Computed values

| Compound | Case | Method | Remark | Harmonic vibrational wavenumber ν̃ [cm⁻¹] |
|---|---|---|---|---|
| α-cristobalite SiO2(101) with 4.9 single silanols per nm² | band of the O-H stretch of hydrogen-bonded OH bonded to Si (one mode per cell) at the reacting site before the step O-Hf(OMe)3* + H2S → O-Hf(OMe)2(SH)* + MeOH (earlier: Hf(OMe)4 monomer binds at O-H and loses OMe as MeOH), 1.6 nm² cell | GGA-PBEsol | such values missed their lab check in r2SCAN+rVV10 | 3215 |